Computed values

hydroxylated α-cristobalite SiO$_2$(101) with 4.9 single silanols per nm², reaction O-SbCl2* + H2S → O-SbCl(SH)* + HCl (co-reactant's ligand exchange; following O-H* + SbCl3 → O-SbCl2* + HCl; the grafted Sb is bonded to one O of the surface), 1.63 nm² supercell / r²SCAN+rVV10 / q$_{Bader}$ of the reacting Sb atom at the TS: 1.75 e / q$_{Bader}$ of the reacting Cl atom at the TS: -0.65 e / q$_{Bader}$ of the reacting S atom at the TS: -0.20 e / q$_{Bader}$ of the reacting H atom at the TS: 0.28 e
clean AlSb(110) surface, reaction AsH3(g) → AsH2* + H* (dissociative adsorption; AsH2 goes to the Al atom and H to the Sb atom) at two bonded surface atoms (bare Al and bare Sb), 1.61 nm² supercell / r²SCAN+rVV10 / q$_{Bader}$ of the reacting Sb atom at the TS: -1.07 e / q$_{Bader}$ of the reacting Al atom at the TS: 1.85 e / q$_{Bader}$ of the reacting As atom at the TS: 0.17 e / q$_{Bader}$ of the reacting H atom at the TS: -0.46 e